1. Ni2GaO4 (Fd-3m), element: Ga: r²SCAN mean screening shift of Ga 2p3/2 1.15 eV